gaseous SiCl3(OMe) (name: trichloro(methoxy)silane) was studied in binary-encounter-Bethe (BEB) theory on G0W0 levels//ωB97X-D3(BJ) (remark: not checked against measurements), where its total electron impact ionisation cross-section at 100 eV equals 16.3 Å², its total electron impact ionisation cross-section at 200 eV equals 12.9 Å², its total electron impact ionisation cross-section at 500 eV equals 7.47 Å² and its total electron impact ionisation cross-section at 1000 eV equals 4.51 Å². Within LAK ΔSCF on r2SCAN geometries, a Ga atom (with a share of the trapped electrons; neighbours O at 1.93, 1.97, 2.04 and 2.25 Å; nearest metal Ga at 2.38 Å; 4.48 Å from the defect) at interstitial H (charge -1; as a hydroxyl; nearest metals Ga at 2.1 Å, Ga at 2.3 Å, In at 2.4 Å, Zn at 2.7 Å and Zn at 3.2 Å) in a-InGaZnO (In:Ga:Zn = 2:3:1) (remark: not checked against measurements; a learned potential made the glass; the structure isn't a minimum in HSE06; metals trap two of the electrons, and in HSE06 such forms are almost never as stable as charge +1; without the cell's charged background, about 0.2 eV higher per unit of positive charge) is found to have a Ga 2p chemical shift in binding energy, referenced to the average of all Ga sites in the defect-free film of -0.58 eV. An O atom (bonded to 2 Ga and 1 Zn at 1.85 to 2.13 Å) in amorphous In-Ga-Zn oxide (In:Ga:Zn = 1:3:6) (defect-free, quenched sample 5) was studied in HSE06 on r2SCAN geometries (remark: such values missed their lab check; a learned potential made the glass), where its electric quadrupole coupling constant C_Q of the O-17 nucleus equals 4.84 MHz. The band of the symmetric Zn-O stretch of O bonded to Al and two Zn (mixed with the Zn-O stretch of OH bonded to two Zn; In-O stretch of OH bonded to Al and In; one mode per cell) at the reacting site after the step O-AlCl2* + H2O → O-AlCl(OH)* + HCl (earlier: AlCl3 monomer binds at O-H and loses Cl as HCl) on amorphous InGaZnO4 with 6.9 OH per nm² (1.2 nm² cell) was studied in PBEsol (remark: not checked against measurements; one small patch, and a learned potential made the glass; the product may have lower forms; less sure, as it couples to atoms that were held; rough, from few k-points), where its sum of the two in-plane components of the infrared intensity per cell equals 31 km/mol. an isolated Co atom dissolved interstitially in a-C:H (H atomic fraction 36%) (charge state +1, ground-state site in each structural model, averaged over models) was studied in r²SCAN (remark: this method missed its lab check; the glass is a bond-switching model), where its NN distance around Co equals 1.93 angstrom. Within r²SCAN, BP (space group F-43m, cubic) ((111)[1-10] shear loading, all other σ_ij = 0) is found to have a relative volume change at 21% shear strain of -0.1 %, a relative volume change at 24.5% shear strain of -0.3 %, a relative volume change at 28% shear strain of -0.7 %, a relative volume change at 31.5% shear strain of -0.9 %, a relative volume change at 35% shear strain of -1.0 % and a relative volume change at 38.5% shear strain of 0.2 %. Within HSE06, a vacancy on an O site with F incorporated, near the interface of Al2O3 on In0.5Ga0.5As(001) with As termination (1.8 Å inside the amorphous Al2O3 layer from interface 1, the top As-terminated (001) In0.5Ga0.5As face) (remark: one site in one model) is found to have a total spin magnetic moment (q = 0) of 1 μB, a nearest-neighbour distance of the F atom (F–Al), q = 0 of 1.803 angstrom, a Q(F) from IAO analysis, charge state 0 of -0.50 e and a maximum Hirshfeld spin moment on a single atom (Al), charge state 0 of 0.25 μB. a bilayer of GaSe-type GaInS2 (S-Ga-In-S from the bottom) sliding from AbbA BccB to AbbA CaaC stacking (stacking listed bottom to top, anions in uppercase) was studied in r2SCAN+rVV10 (remark: not checked against measurements), where its sliding barrier (out of AbbA CaaC stacking) equals 13.90 meV per unit cell. Within r2SCAN+rVV10 with HSE06 band edges, an As substitutional on Bi in rhombohedral Bi2Se3 (space group R-3m, rhombohedral) (remark: this method missed its lab check) is found to have an only thermodynamically stable charge state of 0.00 e. Within r²SCAN, a F interstitial defect in tantalum boride TaB2 (space group P6/mmm, hexagonal) (P_F2 = 1 bar, solid solution only, compounds not considered) (remark: not checked against measurements; the real crystal is probably full of vacancies, unlike this ideal one) is found to have a log₁₀ solubility of F (F/host atomic ratio) at 100 °C of -49.1, a log₁₀ solubility of F (F/host atomic ratio) at 400 °C of -29.3 and a log₁₀ solubility of F (F/host atomic ratio) at 800 °C of -20.0. A C substitutional on La in A-type La2O3 (spin magnetic moments of 1 and 0 μB in charge states +2 and +1, respectively) was studied in HSE06 (remark: the same atoms are lower as another defect; from an extrapolated curve; such values missed their lab check), where its Franck–Condon relaxation energy in charge state +2 after a vertical transition from charge state +1 equals 1.08 eV and its Huang-Rhys parameter for charge state +2, from the relaxed geometry of charge state +1 equals 40. Within HSE06 on r2SCAN+rVV10 geometries, B3-type Al0.67Sc0.33N with cation-site occupancies of 4.17% Mg and 4.17% Si (fully relaxed, single Al28Sc16Si2Mg2N48 SQS) (remark: this method missed its lab check) is found to have a calculated bandgap (counting any defect levels) of 3.64 eV.